MACE-MPA-0 (machine-learned potential) run on Fe-Pt-Pd-Ni compound FePtPd3Ni3 [#115], neutral Pt-on-Pd antisite (next to 2 Fe, 6 Ni, 2 Pd and 2 Pt), 32-atom simulation cell, with respect to the elemental phases finished: energy of formation = -0.27 eV
BEEF-vdW run on Fr-Rb-Cu compound Fr3RbCu4 [#47] finished: theoretical band-gap energy = 0.00 eV
DFT-PBEsol run on magnesium copper tin sulfide MgCuSnS4 [#74], Sb atom occupying a Mg lattice site, 1-in-4 replacement finished: substitution energy = 0.82 eV
r2SCAN+rVV10 run on Mg2SnSiP4 [I-4], (100) surface, 11.6 Å film finished: theoretical minimum vertical band gap = 1.362 eV
HISS run on GeS [#38], Sb atom occupying a Ge lattice site (4-fold site), 1-in-12 replacement finished: electronic density of states near the Fermi level (within about 0.4 eV) = 0.128 states/eV per atom
r2SCAN+D3(BJ)-ATM+SOC run on Br2ClY [#12] (remark: doubtful) finished: CBM effective mass = 1.36 m₀
DFT-PBEsol run on GeO4Ti [#14], (001) slab, 7.4 Å thick layer finished: conduction band minimum below the vacuum level = 4.81 eV
DFT-PBEsol run on hafnium rhodium antimonide HfRh6Sb [#123], neutral C at an interstitial site, calculated in a cell of 32 atoms finished: electronic density of states near the Fermi level (within about 0.4 eV) = 0.673 states/eV per atom
r2SCAN+SOC run on SrZnGa [Imm2], (100) surface, 9.2 Å film (remark: doubtful: it includes the strain energy of another functional's geometry) finished: surface formation energy = 0.92 J/m^2
DFT-r2SCAN run on Al8AsSb7 [#156] finished: theoretical largest eigenvalue gap in the neighborhood of the Fermi level = 0.672 eV, theoretical HOMO-LUMO gap = 0.672 eV
r2SCAN+D3(BJ)-ATM run on Ag2GeS4Sb [#31] finished: E_f = -0.24 eV atom⁻¹
r2SCAN+rVV10 run on Al5P4Sb [#82], (100) slab, 4.4 Å thick layer finished: conduction band minimum below the vacuum level = 4.94 eV